DFT results

With r²SCAN, we obtain for an O atom (bonded to 2 Ga and 1 Zn; 3.22 Å from the defect) at an O vacancy (charge 0; the missing O was bonded to 1 In, 1 Ga and 1 Zn; nearest metals Zn at 1.5 Å, Ga at 1.7 Å, In at 2.5 Å, In at 3.1 Å and Ga at 3.4 Å) in amorphous In-Ga-Zn oxide (In:Ga:Zn = 3:2:1) (remark: such values missed their lab check; a learned potential made the glass) a NQCC C_Q for ¹⁷O of 4.14 MHz and a quadrupolar asymmetry of 0.68. Calculations on NH2OH-induced Ta-O bond rupture in the TaO(OH)2-OTaO(OH)2 cluster model of Ta2O5 in aqueous media with the reagent's O as the donor atom (3 extra explicit H2O, [etchant] = 1 M, incoming ligand coordinates to the metal first) with ωB97M-V/SMD//B3LYP-D4 (remark: this method missed its lab check; includes the metal's uptake of water; the metal may hold too few waters; forms with a further bridge, which can be much lower, were left out) yield an electronic energy of the reactant complex relative to the isolated reactants of -147.6 kJ/mol, a ΔE_elec of TS1 (Ta–O formation, H transfer) vs. separated reactants of -139.2 kJ/mol, an electronic energy of the first intermediate (bond intact, new non-water ligand on the metal) relative to the separated reactants of -182.5 kJ/mol, a TS2 electronic energy (H transfer, vs. free reactants) of -141.6 kJ/mol and an electronic energy ΔE of the third TS (rupture of the Ta–O bond) measured from the isolated reactants of -120.2 kJ/mol. Calculations on B on Mg's site next to Ti on Mg's site in MgO (space group Fm-3m) (charge +1, spin 1, about C1 symmetry, nucleus: O with 1 B at 1.39 Å, 3 Mg at 2.11 to 2.26 Å and 1 Ti at 2.25 Å, 2.25 Å from the atom with the most spin) with HSE06 yield a ¹⁷O principal hyperfine coupling constant (smallest in magnitude) of -1.68 MHz, a ¹⁷O A-tensor eigenvalue of intermediate magnitude of -3.50 MHz, an oxygen-17 hyperfine interaction tensor eigenvalue farthest from zero of -4.31 MHz and a core-polarisation term of the isotropic ¹⁷O HFCC of 0.34 MHz. With rev-vdW-DF2, we obtain for SiCl4 adsorbed on Si-terminated TaSi2(10-12) precovered with 17.7 Ta per nm² (1.53 nm² cell) (remark: the surface itself rearranges; an adsorbed state may be short-lived; it may split as it lands; the layer has a lower arrangement that the search missed) a net atoms-in-molecules (AIM) charge of the adsorbate of -0.33 e, an adsorption-induced work function shift Δφ of -0.35 eV and a maximum harmonic vibrational wavenumber of the adsorbate of 571 1/cm.